First-principles data

Formula; Space group; System; Functional; Remark; Result; measured
tetragonal CoNiZr4; I422, #97; -; SevenNet-0 (machine-learned potential); -; cell volume per atom 18.6 Å³/atom; -
monoclinic ReS4Zr; C2/m, #12; -; LDA; -; mean density of states in a window of roughly ±0.4 eV centred on EF 0.443 states/eV per atom; -
hexagonal In3PtSn2Y3(10-10) slab; P-62m, #189; t_film = 6.5 Å; HSE06; doubtful: it includes the strain energy of another functional's geometry; γ_surf 0.80 J/m²; -
wolframite-type FeMoO4(001) slab; -; t_film = 7.3 Å; r2SCAN; -; theoretical band gap 0.33 eV; -
tetragonal BaFSe2Y; P4/mmm, #123; substitutional La on the Y site, 1 out of 8; LDA; doubtful: it includes the strain energy of another functional's geometry; substitutional energy 0.66 eV; -
orthorhombic Sn2Sr3Zn2; Immm, #71; neutral Sn self-interstitial, supercell of 35 atoms; optB86b-vdW; -; mean density of states in a window of roughly ±0.4 eV centred on EF 0.478 states/eV per atom; -
trigonal GaIr3Sc2; P-3m1, #164; substitutional Zn on the Ga site, 1 out of 6; r2SCAN; -; mean density of states in a window of roughly ±0.4 eV centred on EF 0.196 states/eV per atom; -
orthorhombic Ge3Zr(001) slab; Cmcm, #63; t_film = 11.5 Å; PBEsol+D3(BJ); -; work function φ 4.36 eV; -
wadsleyite (Mg2O4Si); -; substitutional C on the Si site, 1 out of 8; HSE06; -; "theoretical largest Eg near the Fermi energy 6.161 eV; theoretical HOMO-LUMO gap 6.161 eV"; undoped Mg2O4Si (forsterite, Pnma): band gap 7.8 eV
Ba5Sr3Ca2Zn2; Imm2; -; LDA; -; ΔHf 0.00 eV/atom; -
monoclinic Al2BInP4; C2, #5; substitutional Si on the B site, 1 out of 6; r2SCAN; -; "theoretical largest Eg near the Fermi energy 0.641 eV; theoretical HOMO-LUMO gap 0.000 eV"; -
monoclinic NbS2Te2W; Cm, #8; sheet, layer count 1; HSE06+D3(BJ); doubtful; work function φ 5.14 eV; -
L12 Mn3Sb(111) slab; -; t_film = 6.5 Å; r2SCAN+rVV10; -; γ_surf 1.11 J/m²; -
monoclinic Cu2Pd8Pt; C2/m, #12; -; EAM (force field); -; bulk modulus B0 180 GPa; -
ZnP2; Pna21; -; HSE06; -; "a-axis length 9.299 Å; lattice constant b 5.136 Å; length of lattice vector c 5.023 Å; calculated density 3.525 g/cm³; avg. NN distance rNN 2.238 Å; closest atom–atom distance 2.171 Å"; ZnP2 (phase not stated): density 3.51 g/cm³
trigonal BiCl6CoRb(11-20) slab; P312, #149; t_film = 10.0 Å; LDA; -; max. atomic spin moment ms 2.427 Bohr magnetons; -
monoclinic Mg2PbSnTe4; P2/m, #10; -; PBEsol; -; "Voigt–Reuss–Hill shear modulus 24.52 GPa; E_Hill 62.83 GPa; Poisson's ratio from the Hill-averaged bulk and shear moduli 0.281; longitudinal sound velocity vl (polycrystalline) 3.577 km/s; transverse elastic wave velocity in the polycrystal 1.974 km/s; Debye temperature derived from elastic moduli 212.7 K"; -
tetragonal InTe4Y5(001) slab; I4/m, #87; t_film = 9.1 Å; HISS; -; theoretical band gap 0.00 eV; -
trigonal AgPt2; P3, #143; -; optB88-vdW; -; mean density of states in a window of roughly ±0.4 eV centred on EF 0.845 states/eV per atom; -
tetragonal O7Si2Y2; P43212, #96; -; HSE06; -; bulk modulus B0 156 GPa; O7Si2Y2 (γ, P21/c): bulk modulus 112 GPa (ceramic)
triclinic H3LiO6Se2; P1, #1; -; HSE06; -; "theoretical largest Eg near the Fermi energy 5.995 eV; theoretical HOMO-LUMO gap 5.995 eV"; H3LiO6Se2 (Pc): optical gap 4.9 eV (single crystal, 298 K, approximate value, optical absorption edge)
tetragonal Ir8Mn; I4/mmm, #139; neutral N interstitial defect, supercell of 27 atoms; PBEsol; -; "mean density of states in a window of roughly ±0.4 eV centred on EF 0.868 states/eV per atom; DOS spin polarization near EF 10.18 %; total spin magnetic moment of the cell 3.353 Bohr magnetons; max. atomic spin moment ms 2.195 Bohr magnetons"; -
Ba2CaS3; P-3m1; Cs substituting for Ba, 1 in 8; r2SCAN; -; substitutional energy 4.24 eV; -
tetragonal AgCaPdSi2(100) slab; I-4m2, #119; t_film = 10.5 Å; r2SCAN; -; "avg. NN distance rNN 2.547 Å; geometric slab thickness excluding atomic radii 8.941 Å; closest atom–atom distance 2.307 Å"; -